Simulation summary

We ran r²SCAN+U on tetragonal Mg15NiO16 [P4/mmm, #123] and found that its magnetic moment is 0.00 μB/atom.
We ran r²SCAN+rVV10 on rocksalt aluminum nitride and found that its lattice thermal conductivity along a at 300 K by the Boltzmann equation in r2SCAN is 79.52 W/(m K), its lattice thermal conductivity along b at 300 K by the Boltzmann equation in r2SCAN is 79.52 W/(m K), its lattice thermal conductivity along c at 300 K by the Boltzmann equation in r2SCAN is 79.52 W/(m K), its free path beyond which half of the heat is carried at 300 K by the Boltzmann equation in r2SCAN is 67.8 nm, its mean lattice thermal conductivity with one isotope of each element at 300 K by the Boltzmann equation in r2SCAN is 79.57 W/(m K) and its share of the heat-carrying phonons' scattering that is by four-phonon collisions at 300 K by the Boltzmann equation in r2SCAN is 5.4 %. In the lab, AlN (P63mc) shows a thermal conductivity of 180 W/(m K) (substrate ceramic). In the lab, AlN (hexagonal, P63mc) shows a thermal conductivity of 285 W/(m K).
We ran r²SCAN on the (110) cubic Mg3Pt3Ge4 surface [Im-3m, #229] and found that its work function is 3.86 eV.
When tetragonal MgBeTe2 [I-42d, #122] is calculated with r²SCAN+rVV10, the lattice thermal conductivity in its best direction at 300 K by the Boltzmann equation in r2SCAN is 15.98 W/(m K).
We ran r²SCAN+rVV10 on orthorhombic Tl2SiTe4 [Pnma, #62] and found that its bulk modulus is 24 GPa.
We ran r²SCAN on monoclinic SrCaScInTe4 [P2/m, #10] and found that its density is 4.98 g/cm³, its energy above competing phases is 42 meV/atom and its cohesive energy is 3.88 eV/atom.
We ran r²SCAN on trigonal ZnGaON [P3m1, #156] and found that its computed least direct gap is 1.73 eV.
When monoclinic Li4ZnAlAs3 [Cm, #8] is calculated with DD-RSH-CAM with spin-orbit coupling, the computed band gap is 1.65 eV.